formula; symmetry; system; theory; remark; result; experiment
ordered W0.5Mo0.5Te2; P-6m2, hexagonal; -; PET-OMAD-S (machine-learned potential); doubtful: it includes the strain energy of another functional's geometry; formation energy -0.15 eV per atom; -
HgZnTe2; P-4m2; -3% biaxial strain in the (110) plane; GGA-PBE; -; lowest optical phonon at the zone centre (negative if imaginary) 26.21 cm⁻¹; -
MnP-type CrP; Pnma; -; GGA-PBEsol; -; formation energy -0.65 eV per atom; formation enthalpy = -106.7 kJ/mol (298 K, relative to red phosphorus)
Cu3Pd7; C2, monoclinic; -; revPBE; -; density of states within about 0.2 eV of the Fermi level 1.273 states/eV per atom; -
GaInSc2N4; P2/m, monoclinic; -; SevenNet-l3i5 (machine-learned potential); -; formation energy -0.88 eV per atom; -
HfSiC2; P6_3mc, hexagonal; -; rev-vdW-DF2; -; calculated band gap 1.00 eV; -
HfSnSe4; -; sheet, -0.5% biaxial strain in its plane; GGA-PBEsol; -; "energy relative to the unstrained cell 0.596 meV/atom; mean in-plane stress, positive in tension -0.406 N/m"; -
Al2NP; R3m, rhombohedral; -; PET-OMat-S+D3(BJ) (machine-learned potential); -; formation energy -0.72 eV per atom; -
FeTeS; P21/c; -; GGA-PBEsol; doubtful; density of states within about 0.4 eV of the Fermi level 0.531 states/eV per atom; -
C3Si; P3m1; -; GGA-PBEsol; -; volume 8.1 Å³ per atom; -
SnGeO4; P21/c; +3% biaxial strain in the (001) plane; MACE-MPA-0 (machine-learned potential); -; volume 11.5 Å³ per atom; -
β-Si3N4; -; sheared by +3% between the [1-100] and [11-20] axes; PET-OMat-S (machine-learned potential); -; "energy relative to the unstrained cell 3.345 meV/atom; shear stress 3.359 GPa"; -
ordered W0.75Mo0.25; P2/m, monoclinic; -; WC; -; "density of states within about 0.2 eV of the Fermi level 0.474 states/eV per atom; mean Fermi velocity 7.573 10⁵ m/s"; -
SnTi3O8; C2/m, monoclinic; -; LDA; -; "shortest distance from Sn to its first shell of neighbours 2.028 Å; longest distance from Sn to its first shell of neighbours 2.048 Å"; -
6H-SiC; P63mc; started as P63mc (form 1); r2SCAN+D3(BJ); -; energy relative to the Imm2 structure -763.8 meV/atom; -
Nb5P6; P63/mcm; -; rVV10; -; volume 17.6 Å³ per atom; -